DFT results

Ta4Nb2C3 in P3m1, B(i)⁰ defect, 36-atom cell / SCAN+rVV10 / density of states within about 0.4 eV of the Fermi level: 0.298 states/eV per atom
CaPd6Cu6 in C2/m, Pd(Cu)⁰ defect (site 2 of 2), 26-atom cell / SG4 (remark: doubtful: the average over energy may be far from the value at the Fermi level itself, and can even change the other way) / density of states within about 0.4 eV of the Fermi level: 0.545 states/eV per atom
Ca4RhAg3 in R-3m, Ca(i)⁰ defect, 32-atom cell / r2SCAN+D3(BJ)-ATM / density of states within about 0.4 eV of the Fermi level: 0.499 states/eV per atom
Mn2Co3Ge in Cmmm / vdW-DF2 / density of states within about 0.4 eV of the Fermi level: 0.619 states/eV per atom / spin polarisation near the Fermi level: 62.62 % / largest spin moment on one atom: 3.042 μB
RhCu2In in I-4m2 / DFT-HSE06 / density of states within about 0.4 eV of the Fermi level: 0.270 states/eV per atom
LaY3Ni8 in Cm, V(Ni)⁰ defect (site 3 of 4), 36-atom cell / DFT-HSE06 / density of states within about 0.4 eV of the Fermi level: 0.388 states/eV per atom
CaLaCo4 in F-43m / DFT-HSE06 (remark: doubtful: the cells may be in different spin or electronic states, so their differences needn't come from the stated change) / density of states within about 0.4 eV of the Fermi level: 0.512 states/eV per atom / spin polarisation near the Fermi level: -26.61 % / largest spin moment on one atom: 1.729 μB
TiNb5Al2C4 in P-3m1, neutral Nb-on-Ti antisite, 48-atom cell / SG4 / density of states within about 0.4 eV of the Fermi level: 0.291 states/eV per atom